Simulation summary

PET-MAD-S 1.6 (machine-learned potential) gives Tl2Pb2Se3 (C2/m) an E_f of -0.6 eV/atom.
PET-OMat-S (machine-learned potential) gives neutral antisite tungsten on the molybdenum sublattice (WMo) (site 2 of 5) in WMo11 (Immm) (in the molybdenum-rich limit, using a cell of 24 atoms) a defect formation energy of 0.0 eV.
r²SCAN+SOC gives a (110) slab of Ca5Pd4Ag (P4/mmm) (7.4 Å slab) a vacuum work function of 3.2 eV.
r²SCAN+SOC predicts that La3Sb (Pm-3m) (remark: doubtful: it includes the strain energy of another functional's geometry) has an E_f of -0.7 eV/atom.
r²SCAN+rVV10 gives V2CuGa (P21/m) an E_f of -0.1 eV/atom.
PET-OMat-S (machine-learned potential) gives a (10-10) slab of Sc4RhInGa2 (R-3m) (6.8 Å slab) a surface energy per unit area of 1.2 J m⁻².
HSE06 predicts that a (10-11) slab of Ti7Co6 (R-3m) (8.3 Å slab) has a N(E) within ~0.2 eV of E_F of 0.738 states/eV per atom.
PBEsol predicts that a (110) slab of FeIr2Rh (Pmm2) (6.5 Å slab) (remark: not the ground state) has a vacuum work function of 5.3 eV.
PET-OMat-S (machine-learned potential) predicts that a (11-20) slab of CrN (P6_3/mmc) (5.3 Å slab) has a surface energy per unit area of 2.2 J m⁻².
MACE-MPA-0 (machine-learned potential) predicts that the neutral oxygen interstitial (O(i)) in ZrRu2Sn (P4/mmm) (32-site supercell, all Δμ = 0 relative to the elemental phases) has a defect formation energy of -0.7 eV.
r²SCAN+SOC predicts that ScTiIr (P-62m) has a N(E) within ~0.2 eV of E_F of 1.021 states/eV per atom.
PBEsol gives ScAuIn (P-62m) a N(E) within ~0.2 eV of E_F of 0.319 states/eV per atom, an arithmetic mean of the Voigt and Reuss shear moduli of 54.76 GPa, a VRH-averaged elastic modulus E of 140.2 GPa, a second-order elastic constant C11 of 192.1 GPa, a second-order elastic constant C12 of 73.17 GPa and a second-order elastic constant C13 of 80.10 GPa.
SevenNet-0 (machine-learned potential) predicts that MnCoPt2Ni2 (P2/m) has a lowest optical-branch frequency at the BZ center (negative for an imaginary mode) of 58.86 1/cm.
HSEsol gives the (110) surface of LaYAgZn (F-43m) (10.3 Å film) a computed E_g of 0.0 eV.
PET-OMat-S (machine-learned potential) predicts that Ba2ZnSn (P2_1/m) has a compression modulus of 19 GPa.
r2SCAN predicts that FeGeOSe (Pca2_1) (remark: not the ground state) has a harmonic average of the effective mass of holes over crystal directions of 0.778 mₑ and a highest spin magnetic moment among all atomic sites of 3.383 Bohr magnetons.
r²SCAN+rVV10 predicts that Mn substituting for Zr in Zr3Ta2Ge3 (P63/mcm) (1 in 12) has a N(E) within ~0.4 eV of E_F of 0.488 states/eV per atom, a spin polarization near E_F of 1.10 %, a total spin moment m_s of the cell of 4.731 Bohr magnetons and a highest spin magnetic moment among all atomic sites of 4.058 Bohr magnetons.
r2SCAN predicts that a tin-on-antimony substitution (SnSb) in Hf5GaSb3 (P6_3/mcm) (1 out of 12) has a lattice parameter along the a axis of 8.582 Å, a unit-cell parameter c of 5.765 Å, an average bond length at the dopant site (13 nearest neighbors) of 3.171 Å and a relative change in volume per atom of 0.078 %.
r2SCAN gives RuNi2Pt3 (Amm2) an E_f of 0.0 eV/atom.
HSE06 gives a sheet of ZrSnSe4 a conduction band minimum below the vacuum level of 6.0 eV.
HSE06 gives Cs2Tl3Br5 (C2/m) a computed width of the largest electronic gap close to E_F of 3.709 eV and a computed E_LUMO − E_HOMO of 3.709 eV.
PBEsol predicts that a (010) slab of NbPtGe (Pnma) (5.9 Å slab) has a surface energy per unit area of 2.2 J m⁻².
HSE06 gives a neutral vacancy on the silver sublattice (VAg) (next to 2 O) in Ag2In2SO3 (Pm) (32-site supercell, all Δμ = 0 relative to the elemental phases) (remark: doubtful: it includes the strain energy of another functional's geometry) a defect formation energy of 0.8 eV.
WC gives the (010) surface of CrCo2 (Cmcm) (12.8 Å film) (remark: doubtful) a N(E) within ~0.2 eV of E_F of 1.218 states/eV per atom, a spin polarization near E_F of -11.39 % and a highest spin magnetic moment among all atomic sites of 1.113 Bohr magnetons.